V_O with NH added near the GeO₂/Ge(001) interface, 0.4 Å into the amorphous GeO2 from interface 1
functional: r²SCAN
remark: one site in one model; shallow levels aren't counted
defect charge stable across the Ge bandgap: 0.00 e